[GGA-PBE] tetragonal germanium dioxide: total-energy difference E − E_Pbcn = -37.14 meV/atom